Computed values

| Compound | Space group | System | Method | Remark | Result |
|---|---|---|---|---|---|
| trigonal Ba$_{6}$Rh$_{2}$Pd | No. 162 | - | r2SCAN | - | field gradient Vzz (Ba) 6.32 ×10²¹ V/m²; field gradient's asymmetry (Ba) 0.98; quadrupole coupling size (Ba) 36.1 MHz; highest NQR line (Ba) 20.7 MHz; field gradient Vzz (Rh) -1.69 ×10²¹ V/m²; field gradient's asymmetry (Rh) 0.03 |
| HgCdO2 | C2/m | Mn on Cd's site, in equilibrium with the phases into which the crystal would decompose | r²SCAN with HSE06 band edges | further charges may be stable; The perfect crystal gains by a distortion that a defect or a carrier set off in another calculation, so it is probably unstable at 0 K, and these numbers are for the undistorted form | formation energy with Fermi level at valence band top (charge +1) 0.34 eV |
| monoclinic CaH$_{2}$P$_{2}$O$_{7}$ | No. 15 | at 300 K | r2SCAN | - | median lifetime (heat carriers along the best direction) 8.1 ps |
| orthorhombic SrBi$_{2}$Nb$_{2}$O$_{9}$ | No. 36 | bismuth antisite on the niobium site, in the growth that favours it most | r²SCAN with HSE06 band edges | - | formation energy with Fermi level in mid gap 1.06 eV |
| tetragonal ordered Ga$_{0.5}$Al$_{0.5}$Sb | No. 115 | gallium vacancy defect, in the growth that favours it most | r²SCAN+rVV10 with HSE06 band edges | - | formation energy with Fermi level in mid gap 2.11 eV |
| orthorhombic ZrPd$_{2}$Au | No. 59 | 197Au Mössbauer effect | r2SCAN | - | quadrupole splitting (Au) 2.77 mm/s; field gradient Vzz (Au) 25.6 ×10²¹ V/m²; field gradient's asymmetry (Au) 0.34 |
| hexagonal Nb$_{4}$AuGaC$_{2}$ | No. 187 | - | r2SCAN | - | field gradient Vzz (Au) -33.9 ×10²¹ V/m²; field gradient's asymmetry (Au) 0.00; quadrupole coupling size (Au) 449 MHz; highest NQR line (Au) 225 MHz |
| zincblende GaAs | - | defect pair of a gallium antisite on the arsenic site and selenium on the arsenic site | r2SCAN | - | lowest energy found relative to the nearest pair (charge -1, 5.67 Å apart) 0.18 eV |
| monoclinic BaW$_{2}$TeO$_{9}$ | No. 4 | niobium on the tungsten site, site 2a at 0.28 0.52 0.26, in the growth that favours it most | r²SCAN with HSE06 band edges | - | formation energy with Fermi level in mid gap 0.89 eV |
| Ru2B3 | P63/mmc | - | r²SCAN with spin–orbit coupling | The undoped crystal's own electrons and holes change the coefficient by 10 μV/K or more up to 10²¹ per cm³ at 300 K, up to 10²¹ at 600 K and up to 10²¹ at 900 K, and the second set's often at heavier doping and lower temperature too. Those values hang on the overlap, and on giving electrons and holes the same relaxation time. r2SCAN can close a real gap | undoped Seebeck coefficient with scattering by density of states (600 K) 2 μV/K; undoped Seebeck coefficient with scattering by density of states (900 K) 1 μV/K |
| triclinic K$_{2}$EuCuCl$_{6}$ | No. 2 | - | r²SCAN+U+rVV10 | - | mean Bader basin volume (K) 22.5 Å³; mean Bader basin volume (Eu) 17.7 Å³; mean Bader basin volume (Cu) 11.5 Å³; mean Bader basin volume (Cl) 31.5 Å³ |
| tetragonal RhPd$_{12}$Au$_{3}$ | No. 123 | - | r²SCAN with spin–orbit coupling | - | magnetic anisotropy constant 0.13 MJ/m³; magnetic anisotropy energy 0.20 meV per magnetic atom; magnetic anisotropy field 1.4 T; magnetic hardness parameter 1.73; bound on the energy product 11 kJ/m³ |
| hexagonal Sc$_{3}$FeAl$_{3}$Si$_{2}$ | No. 189 | - | r2SCAN | - | Neel temperature 148 K; slowest magnon speed 30 km/s |
| monoclinic BaYCr$_{2}$O$_{8}$ | No. 5 | - | r²SCAN+U | - | magnetisation 0.056 T |
| tetragonal HfTaMnFe | No. 99 | - | r2SCAN | - | Neel temperature 299 K; mean field temperature 378 K; magnon bandwidth 305 meV; fastest magnon speed 35 km/s; slowest magnon speed 18 km/s |
| 1L-BiOI/Pt(111) | - | - | r²SCAN+rVV10 with HSE06 band edges | this method failed a lab check: a barrier's change between two contacts, against spectra | electron barrier -0.204 eV |
| chalcopyrite CuAlS$_{2}$ | No. 122 | interstitial aluminum | HSE06 | further charges may be stable | transition level above valence band (+3/+1) 1.04 eV; transition level below conduction band (+3/+1) 2.11 eV; transition level above valence band (+1/-1) 2.31 eV; transition level below conduction band (+1/-1) 0.85 eV |
| TbPt2Si2 | #139 | - | r2SCAN | - | field gradient Vzz (Pt) -3.78 ×10²¹ V/m²; field gradient's asymmetry (Pt) 0.00; field gradient Vzz (Si) 0.29 ×10²¹ V/m² |
| Ho3Os4Si13 | Pm-3n | - | r2SCAN | - | field gradient Vzz (Os) -1.40 ×10²¹ V/m²; field gradient's asymmetry (Os) 0.00; quadrupole coupling size (Os) 29.0 MHz; highest NQR line (Os) 14.5 MHz |
| orthorhombic Ba$_{2}$InTiS$_{5}$ | No. 36 | - | r²SCAN+rVV10 | - | Neel temperature 16 K; mean field temperature 72 K; Curie Weiss temperature 58 K; fastest magnon speed 5.3 km/s |
| tetragonal Pd$_{12}$Pt$_{3}$Au | No. 123 | - | r2SCAN | - | field gradient Vzz (Au) 2.28 ×10²¹ V/m²; field gradient's asymmetry (Au) 0.00; quadrupole coupling size (Au) 30.2 MHz; highest NQR line (Au) 15.1 MHz |
| tetragonal Hf$_{4}$MnRu$_{3}$ | No. 123 | - | r²SCAN with spin–orbit coupling | - | magnetic anisotropy constant -0.030 MJ/m³; magnetic anisotropy energy -0.025 meV per magnetic atom |
| hexagonal Pd$_{2}$AuZn$_{6}$ | No. 189 | 197Au Mössbauer effect | r2SCAN | - | quadrupole splitting (Au) -0.32 mm/s; field gradient Vzz (Au) -3.03 ×10²¹ V/m²; field gradient's asymmetry (Au) 0.00 |
| monoclinic La$_{4}$CoBr$_{5}$ | No. 12 | - | r²SCAN+rVV10 | - | formation energy -1.61 eV per atom |